Formula, Theory, Remark, Result
monolayer phosphorene in contact with Ir (100), r²SCAN+rVV10 with HSE06 band edges, "the sheet didn't stay whole; this method failed a lab check: a barrier's change between two contacts, against spectra", n-type Schottky barrier 0.0377 eV; p-type Schottky barrier 1.48 eV
monolayer PtS₂ in contact with TiS₂, r²SCAN+rVV10 with HSE06 band edges, "this method failed a lab check: a barrier's change between two contacts, against spectra", n-type Schottky barrier 1.52 eV; p-type Schottky barrier 1.13 eV
zircon-type ZrSiO₄ (110) with an orthorhombic NiSi (001) overlayer, r²SCAN+rVV10 with HSE06 band edges, this method failed a lab check: a barrier's change between two metals on one substrate, n-type Schottky barrier 1.46 eV; p-type Schottky barrier 5.03 eV
cation-ordered rock-salt Li₃NbO₄ (110)/monoclinic Pb₂O₃ (101̄), r²SCAN+rVV10 with HSE06 band edges, -, valence band offset E_v(Li₃NbO₄) − E_v(Pb₂O₃) -1.10 eV; conduction band offset E_c(Li₃NbO₄) − E_c(Pb₂O₃) 2.39 eV